{"formula": "rhombohedral ZrTiPt2Si2", "sg": "R3m", "case": "(11-20) surface, thickness t = 8.4 Å", "xc": "DFT (r2SCAN)", "surface energy [J/m²]": 2.17}
{"formula": "cubic TiRuFeGe", "sg": "F-43m", "case": "(110) surface, thickness t = 4.2 Å", "xc": "DFT (r2SCAN)", "remark": "doubtful", "calculated band gap E_g [eV]": 0.00}
{"formula": "orthorhombic Co2PtCu5", "sg": "Cmmm", "case": "neutral C_i center, 32-atom cell, μ_i = μ_i(pure element)", "xc": "hybrid DFT (HSE06)", "remark": "doubtful: it includes the strain energy of another functional's geometry", "E_form [eV]": 2.33}
{"formula": "6R-CaSi2", "xc": "DFT (PBEsol)", "electronic density of states near the Fermi level (within about 0.4 eV) [states/eV per atom]": 0.196}
{"formula": "tetragonal ordered Ag3In0.25Al0.75", "sg": "P4/mmm", "case": "neutral V_Ag center (site 4 of 5), 32-atom cell, μ_i = μ_i(pure element)", "xc": "DFT (PBEsol)", "E_form [eV]": 0.79}
{"formula": "tetragonal Ta5W3", "sg": "P4/mmm", "case": "(110) surface, thickness t = 9.1 Å", "xc": "r²SCAN+SOC", "vacuum work function [eV]": 4.87}
{"formula": "YBr3", "case": "nanosheet", "xc": "DFT (LDA)", "conduction band minimum below the vacuum level [eV]": 3.54}
{"formula": "orthorhombic Hf2Ta2TeSe", "sg": "Imma", "xc": "DFT (LDA)", "electronic density of states near the Fermi level (within about 0.4 eV) [states/eV per atom]": 0.633}
{"formula": "orthorhombic Cs2LiSb", "sg": "Cmcm", "xc": "SG4", "remark": "doubtful", "hole effective mass m_h* harmonically averaged over directions [mₑ]": 1.570}
{"formula": "tetragonal Ni2HfGe2", "sg": "P4/nmm", "case": "(100) surface, thickness t = 7.5 Å", "xc": "hybrid DFT (HSE06)", "electronic density of states near the Fermi level (within about 0.2 eV) [states/eV per atom]": 0.389}
{"formula": "Heusler FeCo2Ge", "sg": "Fm-3m", "xc": "PBEsol+DMFT", "largest lasting magnetic moment of any d shell in the paramagnetic regime [μ_B]": 2.573, "largest instantaneous d-shell moment m_inst [μ_B]": 2.761}
{"formula": "monoclinic CdZnIn4O8", "sg": "C2/m", "case": "neutral Li_i center, 28-atom cell, μ_i = μ_i(pure element)", "xc": "DFT (PBEsol)", "E_form [eV]": -1.13}
{"formula": "Na2UF6", "sg": "P321", "case": "neutral U-on-Na antisite, 27-atom cell", "xc": "PBEsol+SOC", "remark": "doubtful: the moment doesn't fit the electron count, so bands are partly filled on this k-mesh", "total spin moment per cell [μ_B]": 9.458, "maximum local spin moment [μ_B]": 2.306, "magnitude of the largest atomic orbital magnetic moment [μ_B]": 3.960}
{"formula": "rhombohedral ScZrP2", "sg": "R-3m", "xc": "PET-OMAD-S (machine-learned potential)", "modulus of rigidity (Hill average) [GPa]": 65.02, "Hill-averaged Young's modulus [GPa]": 165.2, "elastic tensor component C11 [GPa]": 203.7, "elastic tensor component C12 [GPa]": 64.35, "elastic tensor component C13 [GPa]": 92.96, "elastic tensor component C33 [GPa]": 172.7}
{"formula": "W2S2SeTe", "sg": "Cm", "case": "sheet, 1 layer", "xc": "N12-SX", "remark": "doubtful", "ionization potential (IP) [eV]": 5.67}
{"formula": "cubic ordered Sr0.5Ca0.5Ga2", "sg": "F-43m", "xc": "HISS", "bulk modulus B_0 [GPa]": 49}
{"formula": "TaWN", "sg": "P4/nmm", "case": "(100) surface, 9.2 Å film", "xc": "HSE12s", "electronic density of states near the Fermi level (within about 0.2 eV) [states/eV per atom]": 0.425}
{"formula": "trigonal Hf3Rh2In3", "sg": "P31m", "case": "Ga_In center, 1 in every 18 substituted", "xc": "r²SCAN+SOC", "electronic density of states near the Fermi level (within about 0.4 eV) [states/eV per atom]": 0.415}
{"formula": "tetragonal Ca2PtPd3Si4", "sg": "P-4m2", "xc": "DFT (PBEsol)", "electronic density of states near the Fermi level (within about 0.4 eV) [states/eV per atom]": 0.461}
{"formula": "tetragonal Ta4AlSi", "sg": "I422", "case": "Mo_Ta center, 1 in every 16 substituted", "xc": "PET-OMAD-S (machine-learned potential)", "energy of substitution [eV]": 0.31}
{"formula": "NaTlO2", "sg": "I41/amd", "xc": "hybrid DFT (HSE06)", "E_form [eV/atom]": -1.01}
{"formula": "ScZr2Au6", "sg": "C2/m", "case": "(100) surface, 8.6 Å film", "xc": "HSE12s", "electronic density of states near the Fermi level (within about 0.2 eV) [states/eV per atom]": 0.446}
{"formula": "rhombohedral Ba2Pd3In", "sg": "R-3m", "case": "neutral In_Ba center, 24-atom cell, μ_i = μ_i(pure element)", "xc": "DFT (PBEsol)", "E_form [eV]": 0.16}
{"formula": "trigonal Sn3Pt2S10", "sg": "P-3m1", "case": "neutral Sn_i center, 45 atoms per supercell", "xc": "r²SCAN0", "calculated largest spacing between adjacent energy levels near the Fermi level [eV]": 0.451, "calculated E_gap (HOMO-LUMO) [eV]": 0.000}
{"formula": "orthorhombic TiTaMo2", "sg": "Cmcm", "xc": "WC", "electronic density of states near the Fermi level (within about 0.2 eV) [states/eV per atom]": 1.263}
{"formula": "rhombohedral HfTaCN", "sg": "R-3m", "case": "(11-20) surface, thickness t = 7.9 Å", "xc": "PET-MAD-S 1.6 (machine-learned potential)", "surface energy [J/m²]": 3.21}
{"formula": "rhombohedral KRhO2", "sg": "R-3m", "case": "Co_Rh center, 1 in every 7 substituted", "xc": "LAK", "calculated largest spacing between adjacent energy levels near the Fermi level [eV]": 1.840, "calculated E_gap (HOMO-LUMO) [eV]": 1.840}
{"formula": "tetragonal Ta8Ag", "sg": "I4/mmm", "case": "In_Ag center, 1 in every 5 substituted", "xc": "r²SCAN+SOC", "remark": "doubtful: it includes the strain energy of another functional's geometry", "energy of substitution [eV]": -0.71}
{"formula": "c-TiS2", "xc": "MACE-MPA-0 (machine-learned potential)", "E_form [eV/atom]": -1.26, "experimental value": "TiS2 (hexagonal, P-3m1): formation enthalpy -407.1 kJ/mol (298 K)"}
{"formula": "rhombohedral TaW4S9Te", "sg": "R3m", "case": "neutral V_W center (site 1 of 4), 45-atom cell, μ_i = μ_i(pure element)", "xc": "r²SCAN+rVV10", "E_form [eV]": 5.75}
{"formula": "monoclinic Y4SnSbSeS", "sg": "P2/m", "xc": "PET-OMat-S (machine-learned potential)", "transverse acoustic velocity v_T in polycrystalline form [km s⁻¹]": 2.497, "Debye temperature from elastic constants [K]": 277.9}
{"formula": "In3Ga3PAs5", "sg": "Pm", "xc": "TASK", "calculated largest spacing between adjacent energy levels near the Fermi level [eV]": 1.057, "calculated E_gap (HOMO-LUMO) [eV]": 1.057}